DFT results

r2SCAN+rVV10 run on ZrO2:Zn (Pca2₁, 3.12% cation-site substitution, 1.56% of O sites vacant for charge balance), (111) film, in-plane biaxial strain +2%, a single quasi-random Zr31ZnO63 configuration finished: mean Bader charge of Zn = 1.36 e, mean Bader charge of Zr = 2.69 e, mean Bader charge of O = -1.34 e
r2SCAN+rVV10 run on wz-ZnO with a cation-site Ca concentration of 8.33%, (0001) film, in-plane biaxial strain +3%, a single quasi-random Zn44Ca4O48 configuration finished: mean Bader charge of Zn = 1.28 e, mean Bader charge of Ca = 1.55 e, mean Bader charge of O = -1.31 e
r2SCAN+rVV10 run on wz-ZnO with a cation-site Mg concentration of 33.3%, (0001) film, in-plane biaxial strain +1%, a single quasi-random Zn32Mg16O48 configuration finished: mean Bader charge of Zn = 1.28 e, mean Bader charge of Mg = 1.74 e, mean Bader charge of O = -1.43 e
r2SCAN+rVV10 run on wz-ZnO with a cation-site Ca concentration of 50%, fully relaxed, single Zn24Ca24O48 SQS finished: mean Bader charge of Zn = 1.25 e, mean Bader charge of Ca = 1.53 e, mean Bader charge of O = -1.39 e
r2SCAN+rVV10 run on germanium-doped wurtzite ZnO (4.17% of the cation sites) with 4.17% compensating cation vacancies, fully relaxed, single Zn44Ge2O48 SQS finished: mean Bader charge of Zn = 1.29 e, mean Bader charge of Ge = 2.42 e, mean Bader charge of O = -1.29 e
r2SCAN+rVV10 run on tin-doped wurtzite Zn0.67Mg0.33O (2.08% of the cation sites) with 2.08% compensating cation vacancies, fully relaxed, single Zn30Mg16SnO48 SQS finished: mean Bader charge of Zn = 1.28 e, mean Bader charge of Mg = 1.74 e, mean Bader charge of Sn = 2.43 e, mean Bader charge of O = -1.43 e
r2SCAN+rVV10 run on layered hexagonal (held flat) ZnO with Mg on 50% of the cation sites, stress-free, one quasi-random Zn24Mg24O48 cell finished: mean Bader charge of Zn = 1.30 e, mean Bader charge of Mg = 1.74 e, mean Bader charge of O = -1.52 e
r2SCAN+rVV10 run on wz-ZnO with a cation-site Mg concentration of 33.3%, fully relaxed, single Zn32Mg16O48 SQS finished: mean Bader charge of Zn = 1.28 e, mean Bader charge of Mg = 1.73 e, mean Bader charge of O = -1.43 e
r2SCAN+rVV10 run on lithium- and scandium-codoped wurtzite ZnO, with 8.33% and 8.33% of cation sites occupied, respectively, fully relaxed, single Zn40Li4Sc4O48 SQS finished: mean Bader charge of Zn = 1.28 e, mean Bader charge of Li = 0.89 e, mean Bader charge of Sc = 2.03 e, mean Bader charge of O = -1.31 e
r2SCAN+rVV10 run on indium-doped wurtzite ZnO (12.5% of the cation sites) with 6.25% compensating cation vacancies, fully relaxed, single Zn39In6O48 SQS finished: mean Bader charge of Zn = 1.29 e, mean Bader charge of In = 1.87 e, mean Bader charge of O = -1.28 e
r2SCAN+rVV10 run on wz-ZnO with a cation-site Ca concentration of 25%, (0001) film, in-plane biaxial strain +1%, a single quasi-random Zn36Ca12O48 configuration finished: mean Bader charge of Zn = 1.27 e, mean Bader charge of Ca = 1.54 e, mean Bader charge of O = -1.34 e
r2SCAN+rVV10 run on magnesium-doped ZnO, rocksalt phase, doping level 4.17% of cation sites, fully relaxed, single Zn46Mg2O48 SQS finished: mean Bader charge of Zn = 1.34 e, mean Bader charge of Mg = 1.75 e, mean Bader charge of O = -1.35 e
r2SCAN+rVV10 run on wz-ZnO with a cation-site Be concentration of 25%, fully relaxed, single Zn36Be12O48 SQS finished: mean Bader charge of Zn = 1.28 e, mean Bader charge of Be = 1.76 e, mean Bader charge of O = -1.41 e
r2SCAN+rVV10 run on wurtzite ZnO with Be on 50% of the cation sites, stress-free, one quasi-random Zn24Be24O48 cell finished: mean Bader charge of Zn = 1.29 e, mean Bader charge of Be = 1.76 e, mean Bader charge of O = -1.52 e
r2SCAN+rVV10 run on scandium-doped wurtzite ZnO (4.17% of the cation sites) with 2.08% compensating cation vacancies, fully relaxed, single Zn45Sc2O48 SQS finished: mean Bader charge of Zn = 1.29 e, mean Bader charge of Sc = 2.04 e, mean Bader charge of O = -1.29 e
r2SCAN+rVV10 run on Be-doped zinc-blende ZnO (16.7% of cations replaced), fully relaxed, single Zn40Be8O48 SQS finished: mean Bader charge of Zn = 1.28 e, mean Bader charge of Be = 1.76 e, mean Bader charge of O = -1.36 e
r2SCAN+rVV10 run on sphalerite-type ZnO with Li and B occupying 16.7% and 16.7% of the cation sublattice, respectively, fully relaxed, single Zn32Li8B8O48 SQS finished: mean Bader charge of Zn = 1.29 e, mean Bader charge of B = 2.42 e, mean Bader charge of Li = 0.89 e, mean Bader charge of O = -1.41 e
r2SCAN run on a random zinc-blende ZnSe0.5S0.5 alloy finished: mean Bader charge of Zn = 0.90 e, mean Bader charge of Se = -0.84 e, mean Bader charge of S = -0.97 e
r2SCAN+rVV10 run on magnesium-doped ZnO, hexagonal BN-like polymorph with planarity enforced, 50% cation-site doping, on a wurtzite-phase (0001) template at +2% epitaxial strain, single quasirandom Zn24Mg24O48 supercell finished: mean Bader charge of Zn = 1.29 e, mean Bader charge of Mg = 1.74 e, mean Bader charge of O = -1.51 e
r2SCAN+rVV10 run on planar-constrained hexagonal h-ZnO with 8.33% of the cations replaced by Li and 8.33% by In, fully relaxed, single Zn40Li4In4O48 SQS finished: mean Bader charge of Zn = 1.31 e, mean Bader charge of Li = 0.90 e, mean Bader charge of In = 1.89 e, mean Bader charge of O = -1.32 e
r2SCAN+rVV10 run on hafnium-doped wurtzite ZnO (2.08% of the cation sites) with 2.08% compensating cation vacancies, fully relaxed, single Zn46HfO48 SQS finished: mean Bader charge of Zn = 1.29 e, mean Bader charge of Hf = 2.61 e, mean Bader charge of O = -1.29 e
r2SCAN+rVV10 run on B3-type Zn0.67Mg0.33O:Y with cation-site occupancies of 4.17% Y and 2.08% compensating vacancies, fully relaxed, single Zn29Mg16Y2O48 SQS finished: mean Bader charge of Zn = 1.26 e, mean Bader charge of Mg = 1.73 e, mean Bader charge of Y = 2.17 e, mean Bader charge of O = -1.43 e
r2SCAN+rVV10 run on calcium-doped ZnO, rocksalt phase, doping level 33.3% of cation sites, fully relaxed, single Zn32Ca16O48 SQS finished: mean Bader charge of Zn = 1.29 e, mean Bader charge of Ca = 1.52 e, mean Bader charge of O = -1.37 e
r2SCAN+rVV10 run on lanthanum-doped wurtzite ZnO (8.33% of the cation sites) with 4.17% compensating cation vacancies, fully relaxed, single Zn42La4O48 SQS finished: mean Bader charge of Zn = 1.28 e, mean Bader charge of La = 2.10 e, mean Bader charge of O = -1.29 e
r2SCAN+rVV10 run on vacancy-compensated Zn-doped Hf0.5Zr0.5O2 in the antipolar Pbca structure, 9.38% Zn on cation sites, 4.69% V_O on O sites, fully relaxed, single Zr15Hf14Zn3O61 SQS finished: mean Bader charge of Zn = 1.38 e, mean Bader charge of Hf = 2.72 e, mean Bader charge of Zr = 2.68 e, mean Bader charge of O = -1.35 e
r2SCAN+rVV10 run on wurtzite ZnO with Be on 25% of the cation sites, (0001) film at -3% biaxial strain, one quasi-random Zn36Be12O48 cell finished: mean Bader charge of Zn = 1.28 e, mean Bader charge of Be = 1.76 e, mean Bader charge of O = -1.40 e
r2SCAN+rVV10 run on Be-doped zinc-blende ZnO (33.3% of cations replaced), fully relaxed, single Zn32Be16O48 SQS finished: mean Bader charge of Zn = 1.28 e, mean Bader charge of Be = 1.76 e, mean Bader charge of O = -1.44 e
r2SCAN+rVV10 run on strontium-doped ZnO, hexagonal BN-like polymorph with planarity enforced, 8.33% cation-site doping, fully relaxed, single Zn44Sr4O48 SQS finished: mean Bader charge of Zn = 1.30 e, mean Bader charge of Sr = 1.53 e, mean Bader charge of O = -1.32 e
r2SCAN+rVV10 run on wz-ZnO with a cation-site Cd concentration of 16.7%, fully relaxed, single Zn40Cd8O48 SQS finished: mean Bader charge of Zn = 1.29 e, mean Bader charge of Cd = 1.21 e, mean Bader charge of O = -1.27 e
r2SCAN+rVV10 run on wurtzite Zn0.67Mg0.33O with Al on 4.17% of the cation sites and compensating vacancies on 2.08% of the cation sites, stress-free, one quasi-random Zn29Mg16Al2O48 cell finished: mean Bader charge of Zn = 1.28 e, mean Bader charge of Mg = 1.73 e, mean Bader charge of Al = 2.56 e, mean Bader charge of O = -1.46 e
r2SCAN+rVV10 run on wurtzite Zn0.67Mg0.33O with Zr on 4.17% of the cation sites and compensating vacancies on 4.17% of the cation sites, stress-free, one quasi-random Zn28Mg16Zr2O48 cell finished: mean Bader charge of Zn = 1.28 e, mean Bader charge of Mg = 1.74 e, mean Bader charge of Zr = 2.57 e, mean Bader charge of O = -1.43 e
r2SCAN+rVV10 run on wurtzite ZnO with La on 12.5% of the cation sites and compensating vacancies on 6.25% of the cation sites, stress-free, one quasi-random Zn39La6O48 cell finished: mean Bader charge of Zn = 1.28 e, mean Bader charge of La = 2.11 e, mean Bader charge of O = -1.30 e